Simulation summary

With one-shot HSE06 on r2SCAN+rVV10 orbitals and geometries, we obtain for a free-standing (100) film of 6 cation layers cut from monoclinic (P21/c) HfO2 (with 1 × (O added as a peroxide) on each face per 27 Å² cell) (remark: this method missed its lab check; the k-mesh can miss a band edge) an ionization energy from the bulk VBM at the surface with the higher vacuum level of 9.78 eV and a depth of the bulk valence band maximum below the lower of the two surface vacuum levels of 8.87 eV.

With one-shot HSE06 on r2SCAN+rVV10 orbitals and geometries, we obtain for a free-standing (-111) slab of monoclinic (P21/c) ZrO2 with 5 cation layers (with 4 H2O taken up on each face per 44 Å² cell) (remark: not checked against measurements; some molecules are loosely bound and turn easily; sensitive to the arrangement of H; the k-mesh can miss a band edge) an energy from the valence band maximum to the vacuum level (average of both surfaces) of 6.31 eV, an Eea averaged over the two sides of 0.90 eV and a theoretical VBM–CBM gap (counting any surface states) of 5.41 eV.

With HSE06 on r2SCAN+rVV10 geometries, we obtain for an isolated slab with 6 metal-atom layers built from bulk non-polar Pbcn Hf0.5Zr0.5O2 in the (001) orientation (indexed on a 5.0 × 5.7 × 5.2 Å cell, Hf and Zr in alternate planes, with 2 H2O taken up on each face per 28 Å² cell) (remark: this method missed its lab check; sensitive to the arrangement of H; the k-mesh can miss a band edge) an IP (bulk VBM, average of both sides) of 7.81 eV.